DFT results

Formula	Symmetry	Theory	Remark	Result
Ga2AlBN4	P-42m	DFT (PBEsol)	-	directionally averaged hole effective mass (harmonic mean) 0.614 m₀; G_Hill 140.2 GPa; aggregate Young's modulus Y (VRH) 348.5 GPa; elastic stiffness coefficient c11 356.0 GPa; elastic stiffness coefficient c12 160.1 GPa
Al3B2As5	Imm2	DFT (PBEsol)	-	directionally averaged hole effective mass (harmonic mean) 0.247 m₀; G_Hill 56.09 GPa; aggregate Young's modulus Y (VRH) 138.8 GPa; Poisson's ratio (Voigt–Reuss–Hill average) 0.237; theoretical Vickers hardness (H_v, empirical model) 8.469 GPa
CuMg2AlTe4	I-42m	r2SCAN meta-GGA	-	directionally averaged hole effective mass (harmonic mean) 0.565 m₀; frequency of the highest optical mode at Γ in the computed cell 303.1 1/cm
KTlInTaSe4	I222	DFT-LDA	doubtful	directionally averaged hole effective mass (harmonic mean) 0.508 m₀
ordered Ga0.5Al0.5BN2	Amm2	DFT (PBEsol)	-	directionally averaged hole effective mass (harmonic mean) 0.619 m₀; G_Hill 178.4 GPa; aggregate Young's modulus Y (VRH) 437.4 GPa; Poisson's ratio (Voigt–Reuss–Hill average) 0.226; theoretical Vickers hardness (H_v, empirical model) 26.94 GPa
CsRbGeBr4	I4mm	LDA (VWN)	-	directionally averaged hole effective mass (harmonic mean) 0.167 m₀
Pb5ZnSe6	C2/m	DFT-LDA	doubtful	directionally averaged hole effective mass (harmonic mean) 0.210 m₀
FeRuGa6	Pmn21	DFT-LDA	-	directionally averaged hole effective mass (harmonic mean) 0.758 m₀
KNaMg2As2	P4mm	r2SCAN meta-GGA	doubtful	directionally averaged hole effective mass (harmonic mean) 0.410 m₀
Ag2LiRhH6	P-3m1	optB88-vdW	-	directionally averaged hole effective mass (harmonic mean) 0.574 m₀; G_Hill 7.12 GPa; aggregate Young's modulus Y (VRH) 20.04 GPa; elastic stiffness coefficient c11 66.88 GPa; elastic stiffness coefficient c12 56.41 GPa; elastic stiffness coefficient c13 9.33 GPa
Na2LiGaI4	I4/mmm	DFT-LDA	-	directionally averaged hole effective mass (harmonic mean) 0.235 m₀; G_Hill 11.68 GPa; aggregate Young's modulus Y (VRH) 29.95 GPa; elastic stiffness coefficient c11 51.34 GPa; elastic stiffness coefficient c12 6.89 GPa; elastic stiffness coefficient c13 9.34 GPa
KN3	R-3m	DFT (PBEsol)	-	directionally averaged hole effective mass (harmonic mean) 2.177 m₀; G_Hill 4.40 GPa; aggregate Young's modulus Y (VRH) 12.24 GPa; Poisson's ratio (Voigt–Reuss–Hill average) 0.390; polycrystalline longitudinal sound velocity 3.806 km/s
CdZn2SeTe2	P3m1	GLLB-SC	-	directionally averaged hole effective mass (harmonic mean) 0.216 m₀
ordered LiMg0.5Cd0.5As	P-4m2	DFT (PBEsol)	-	directionally averaged hole effective mass (harmonic mean) 0.164 m₀; G_Hill 34.78 GPa; aggregate Young's modulus Y (VRH) 84.95 GPa; elastic stiffness coefficient c11 99.71 GPa; elastic stiffness coefficient c12 24.04 GPa
ordered Cs0.5Rb0.5CaP	P4mm	TASK	-	directionally averaged hole effective mass (harmonic mean) 1.139 m₀
ordered PdSi0.5Ge0.5S4	P-1	DFT (PBEsol)	-	directionally averaged hole effective mass (harmonic mean) 0.883 m₀
ScGa4AlAs6	P3m1	OFR2	-	directionally averaged hole effective mass (harmonic mean) 0.237 m₀
NaIrS2	R-3m	DFT (PBEsol)	-	directionally averaged hole effective mass (harmonic mean) 0.921 m₀
C2BiO3	C2/m	r²SCAN+D4	-	directionally averaged hole effective mass (harmonic mean) 0.696 m₀
BaCd3Se4	P63/mmc	TASK	doubtful	directionally averaged hole effective mass (harmonic mean) 0.558 m₀
ordered Sn0.4Si0.3Ge0.3	Cm	AK13	-	directionally averaged hole effective mass (harmonic mean) 0.092 m₀
ordered Mg0.8Hg0.2S0.2Te0.8	R3m	rVV10	-	directionally averaged hole effective mass (harmonic mean) 0.205 m₀
BaRaPb2F8	P4/mmm	r2SCAN meta-GGA	-	directionally averaged hole effective mass (harmonic mean) 2.622 m₀; frequency of the highest optical mode at Γ in the computed cell 325.4 1/cm; mixing energy relative to BaRa3F8 and BaPb3F8 in the Pm-3m structure 10.19 meV per atom
K2InI5	C2	DFT (PBEsol)	doubtful	directionally averaged hole effective mass (harmonic mean) 1.655 m₀